HSE run on wurtzite zinc oxide (P63mc), substitutional iron on the zinc site (Fe_Zn), minimum-energy configuration at every charge state (remark: not checked against measurements) finished: ΔE^f (q = +1, E_F = E_v, hydrostatic, ΔV/V_0 = -1.5%) = 26 meV, ΔE^f (q = +1, E_F = E_v, hydrostatic, ΔV/V_0 = +1.5%) = -26 meV, strain-induced shift in formation energy under -2% in-plane biaxial strain on (001), q = +1, E_F = E_VBM = 68 meV, strain-induced shift in formation energy under +2% in-plane biaxial strain on (001), q = +1, E_F = E_VBM = -75 meV, strain-induced shift in formation energy for the lowest-energy defect orientation, uniaxial stress along [100], -1% strain, q = +1, E_F = E_VBM = 27 meV, strain-induced shift in formation energy for the lowest-energy defect orientation, uniaxial stress along [100], +1% strain, q = +1, E_F = E_VBM = 6 meV
r²SCAN run on InGaZnO4 in a low-density amorphous state at 5.24 g/cm³, Zn atom (bonded to 4 O; 3.72 Å from the defect) at an O vacancy (charge 0; the missing O was bonded to 1 Ga and 2 Zn; nearest metals Ga at 1.6 Å, Zn at 1.7 Å, Zn at 2.1 Å, Zn at 2.9 Å and Ga at 3.0 Å) (remark: not checked against measurements; a learned potential made the glass; includes a lasting rearrangement of the glass; with the core hole its sign may differ) finished: initial-state Zn 1s binding energy relative to the average for zinc in the defect-free film = 0.26 eV, initial-state contribution to the Zn 1s binding energy shift, referenced to the same atom with no defect present = 0.13 eV
r²SCAN molecular dynamics run on amorphous SiO2 with 2.1 OSiMe3 and 2.1 OH per nm², recoil ejection of H from the surface, kick along the outward normal to the H atom, which has 1 H-C bond to the surface and is outermost, 1.45 nm² cell at 0 K, one trajectory after a recoil of 4.964 eV (remark: a learned potential made the glass) finished: instantaneous restoring force experienced by H at time 1.86 fs = 4.42 eV/Å, instantaneous restoring force experienced by H at time 4.44 fs = 3.51 eV/Å, instantaneous restoring force experienced by H at time 8.74 fs = 1.09 eV/Å, instantaneous restoring force experienced by H at time 20 fs = 0.15 eV/Å, instantaneous restoring force experienced by H at time 42.08 fs = 0.01 eV/Å
r²SCAN ΔSCF run on monoclinic zirconia (P21/c), complex formed by substitutional aluminum on the zirconium site and substitutional fluorine on the oxygen site (Al_Zr–F_O), charge 0, on the O site with 3 Zr at 2.05 to 2.16 Å, atom: F with 2 Zr at 2.20 to 2.27 Å, 1 Al at 2.36 Å and 5 O at 2.61 to 2.80 Å, part of the defect (remark: such values missed their lab check, which had only other elements) finished: F 1s XPS chemical shift vs. F on the O site (q = +1) = -1.01 eV, initial-state contribution to the F 1s core-level shift relative to substitutional F on the O site in charge state +1 = -0.91 eV, final-state contribution to the F 1s core-level shift relative to F on the O site in charge state +1 = -0.10 eV
a collision-limit estimate on ωB97M-V//PBE0-D3(BJ) run on the gas-phase reaction GaCpMe2 → GaMe2 + Cp (remark: not checked against measurements) finished: upper-limit estimate of log10(k_∞ / s⁻¹) at T = 200 °C = -11.9, upper-limit estimate of log10(k_∞ / s⁻¹) at T = 300 °C = -6.4, upper-limit estimate of log10(k_∞ / s⁻¹) at T = 400 °C = -2.6
optB88-vdW//rev-vdW-DF2 run on elementary step CH3N* + * → CH3* + N* on Ni(111) (remark: not checked against measurements) finished: reaction energy at infinite separation of the adsorbed species = 0.50 eV
harmonic transition-state theory on optB88-vdW//rev-vdW-DF2 run on CH3C* → CH3* + C* on Si-terminated Mo5Si3(110) (remark: the same calculation in rev-vdW-DF2 missed its lab check on barriers) finished: log₁₀ of the forward rate constant k_f (s⁻¹) at 200 °C = -11.0, log₁₀ of the forward rate constant k_f (s⁻¹) at 300 °C = -6.8, log₁₀ of the forward rate constant k_f (s⁻¹) at 400 °C = -3.8, log10 of the reverse rate constant in s⁻¹ at 300 °C, per site at unit coverages = 0.6
B2GP-PLYP-D3(BJ)//ωB97X-D3(BJ) run on gas-phase electron–InF3 collision process yielding the InF2⁺ fragment ion, a neutral F atom and 2 free electrons (remark: not checked against measurements) finished: thermochemical threshold at 0 K = 13.35 eV
HSE run on 4H-SiC (P63mc), Te on Si's site next to a vacancy of Si, in the lowest form on its migration path (remark: not checked against measurements) finished: relaxation volume for q = -2, E_F at the VBM = 5.1 Å3, V_rel (q = -2, E_F = CBM) = 4.4 Å3
scalar-relativistic PBE0 run on free pair of neutral magnesium atoms, lowest electronic state found, head-on collision, vs. center-of-mass energy (remark: not checked against measurements) finished: apsis of the collision at 1 eV = 2.407 angstrom, apsis of the collision at 3 eV = 2.035 angstrom, apsis of the collision at 10 eV = 1.491 angstrom, apsis of the collision at 30 eV = 1.083 angstrom, apsis of the collision at 100 eV = 0.796 angstrom, apsis of the collision at 300 eV = 0.572 angstrom
optB88-vdW//r²SCAN+rVV10 run on bare Ru(0001), reaction Ru(chd)(CO)3 → Ru(chd)(CO)2* + CO* (Ru(chd)(CO)3 = tricarbonyl(1,3-cyclohexadiene)ruthenium) at a full inhibitor layer of butanal (bound by butanal → C4H7O* + ½ H2; 3.8 per nm²), less one molecule per cell,, 1.57 nm² cell (remark: not checked against measurements; the inhibitors move aside, over an unknown barrier; the top may be a constrained point on the way into the layer) finished: transition-state energy referenced to the reactants at infinite separation = -0.05 eV, E_TS(inhibited) − E_TS(uninhibited), each at its best site = 3.17 eV
PBEsol ΔSCF on r²SCAN+rVV10 geometries run on OH-terminated m-HfO2(-111) (terminal OH: 2.3 nm⁻², bridging OH: 2.3 nm⁻²), C atom (in C8H21HfN2O; bonded to 2 H, N and C; one of 4 alike) of the adsorbed product of the step O-Hf(NEt2)3* + H2O → O-Hf(NEt2)2(OH)* + HNEt2 (earlier: Hf(NEt2)4 binds at O-H and loses NEt2 as HNEt2), θ = 0.76 nm⁻² (remark: its lab check passed, but had no case like this; the product may have lower forms) finished: C 1s core-electron binding energy (CEBE) from the adsorbate-free substrate's vacuum level on a scale anchored to one measured line = 290.72 eV
ωB97M-V//ωB97X-D3(BJ) run on dissociative attachment process e + CH2FCHF2 → F⁻ + CHF2CH2 in the gas phase, parent molecule: 1,1,2-trifluoroethane (remark: not checked against measurements) finished: thermochemical threshold at 0 K = 1.43 eV
vdW-DF2 run on WCl6 adsorbed on bare CoSi2(111), ending in a Si-Co-Si trilayer, coverage 0.91 per nm², intact (remark: at best metastable, as a reacted form is lower in r2SCAN+rVV10) finished: min. d(Cl–Si), adsorbate Cl to surface Si = 2.35 angstrom
HSE run on silicon-I, substitutional nickel atom (Ni_Si), charge -2, spin 1, about C3v symmetry, nucleus: Si with 4 Si at 2.35 to 2.36 Å, 6.02 Å from the atom with the most spin, mean of 3 alike finished: site spin magnetisation (Voronoi-cell integration) = 0.007 electrons, s-orbital spin population in the atom's PAW sphere = 0.001 electrons, atomic p spin population ρ_p (PAW sphere) = 0.003 electrons
HISS run on H interstitial in amorphous In-Ga-O (In:Ga = 2:1), 180-atom supercell, sample 8, E_F at the CBM, referenced to ½H2 (remark: a learned potential made the glass; not checked against measurements) finished: formation energy of the most favorable site in the +1 charge state = -1.03 eV, lowest formation energy over sites at charge -1, considering only hydride configurations at -1 = 0.59 eV
RPBE run on B segregated at the Σ5 (310)[001] symmetric tilt grain boundary in bcc W, A = 0.79 nm² per solute (remark: only its sign in r2SCAN was checked against measurements) finished: change in Griffith work of interfacial separation per solute atom (Rice-Wang, negative if embrittling), solute at the energetically preferred site on either fracture surface = 0.44 eV
r²SCAN + T-matrix and Boltzmann transport run on beta-silicon nitride, oxygen interstitial (O_i), -2 charge state, 1 × 10²⁰ defects per cm³, excluding scattering by free carriers, isotropic average (remark: this method missed its lab check on dopants that give free carriers; the defect's scattering is probably a little low; this method makes the pure crystal's conductivity far too high) finished: excess thermal resistivity at 300 K = 3.9 m K/kW
scalar-relativistic r²SCAN run on isolated neutral Al–As diatomic system, in the lowest electronic state located finished: HOMO level at 0.5 Å separation = -4.75 eV, HOMO level at 0.6 Å separation = -6.59 eV, HOMO level at 0.7 Å separation = -6.74 eV, HOMO level at 0.8 Å separation = -6.88 eV, HOMO level at 0.9 Å separation = -6.95 eV, HOMO level at 1 Å separation = -6.97 eV
r²SCAN run on amorphous In-Ga-Zn oxide (In:Ga:Zn = 4:2:3), O atom (bonded to 1 In and 3 Zn at 1.93 to 2.25 Å), defect-free, quenched sample 6 (remark: such values missed their lab check; a learned potential made the glass; the sign means little, as η is near 1) finished: ¹⁷O C_Q = 2.16 MHz, asymmetry η_Q of the quadrupole coupling tensor = 0.94
CCSD(T)//ωB97X-D3(BJ) run on gas-phase ion-pair formation e⁻ + SiH2Me2 → SiHMe2⁺ + H⁻ + e⁻ (remark: not checked against measurements) finished: thermochemical threshold at 0 K = 10.00 eV
r²SCAN ΔSCF run on alpha-quartz GeO2 (P3121), vacancy of Ge next to interstitial H, charge -1, atom: O with 1 Ge at 1.68 Å, 1.6 Å from the defect (remark: such values missed their lab check) finished: binding-energy shift of the O 1s photoemission peak from its position in the defect-free material = -3.23 eV, initial-state term of ΔE_B(O 1s) (defective minus perfect crystal) = -2.95 eV, screening contribution to the O 1s binding-energy shift with respect to the pristine crystal = -0.28 eV
RPBE//r²SCAN+rVV10 run on bare TiN(100) surface, reaction SiMe3Cl → SiC3H9* + Cl* (SiMe3Cl = chlorotrimethylsilane), 1.16 nm² of surface per supercell (remark: r2SCAN+rVV10 missed its lab check on barriers; its electronic state is in doubt) finished: activation energy E_a referenced to the adsorbed state = 1.47 eV, transition-state energy referenced to the reactants at infinite separation = 1.84 eV
optB88-vdW on rev-vdW-DF2 geometries run on clean molybdenum (110) surface, ordered monolayer of the phosphonic acid C6H7O3P (R-PO(OH)2 → RPO3* + H2, R = phenyl), areal density 4.09 nm⁻², 2-molecule supercell (remark: not checked against measurements) finished: energy change per molecule on reaction of the gas with the uncoated surface (negative if energy is released) = -3.86 eV